First-principles data

At the LDA level, ZrFe<sub>6</sub>Ge<sub>4</sub>Si<sub>2</sub> in P6/mmm, #191 (remark: doubtful) shows a magnetic moment per atom of 0.00 μ_B/atom.

According to TASK, NaBaZnBi in F-43m, #216 has a calculated energy band gap of 1.07 eV.

According to PBEsol, SrCaS<sub>2</sub>O<sub>8</sub> in R-3, #148 has an average electron effective mass of 0.49 m0.

At the PBEsol level, CaLaNi<sub>4</sub>As<sub>4</sub> in P4/mmm, #123 shows a cell volume per atom of 16.4 Å³ per atom.

According to PET-OMAD-S+D3(BJ) (machine-learned potential), Y5Sc3Bi6As2 in R-3m has a lowest optical phonon frequency at Γ (imaginary shown as negative) of 51.04 cm⁻¹.

According to HSE06, CrFeB<sub>4</sub> in P6/mmm, #191 (remark: doubtful: it relaxed to a cell whose proportions differ from the given one's by over 8%) has a heat of formation of -0.15 eV per atom.

At the OFR2 level, SnPb3 in Pmmn (on the lattice of GePb3) shows a calculated energy band gap of 0.00 eV.

According to r2SCAN, BaAu<sub>2</sub>AlSn in P4/nmm, #129 has a density of states within about 0.2 eV of the Fermi energy of 0.506 states/eV per atom.

According to PBEsol, wurtzite LiBr in P6<sub>3</sub>mc, #186 has a calculated energy band gap of 4.82 eV. When LiBr (rock salt, Fm-3m) is measured, the band gap is 7.6 eV (mostly low-temperature values).

At the BEEF-vdW level, Y<sub>4</sub>AlSb<sub>5</sub> in I4/m, #87 shows a calculated energy band gap of 0.00 eV.

At the HSE06 level, V<sub>4</sub>CoSe<sub>8</sub> in C2/m, #12 shows a calculated energy band gap of 0.00 eV.

At the AM05+SOC level, Mo<sub>2</sub>CrRhN in P4/mmm, #123 shows a density of states within about 0.2 eV of the Fermi energy of 1.004 states/eV per atom, a max. atomic spin moment m<sub>s</sub> of 0.758 μB and a maximum magnitude of the site-projected orbital moment of 0.005 μB.

According to HSE06, Mo6Pt7 in R-3m has a density of states within about 0.4 eV of the Fermi energy of 0.602 states/eV per atom.

According to r2SCAN, post-perovskite Fe<sub>2</sub>O<sub>3</sub> (biaxially strained by +2.4% in the (010) plane) (remark: doubtful) has an E(ε) − E(0) of 11.04 meV/atom.

According to optB88-vdW, BaSrPCl in R3m has a heat of formation of -2.01 eV per atom.

According to CAM-B3LYP, Cu2InGaO4 in R-3m has a calculated energy band gap of 5.09 eV.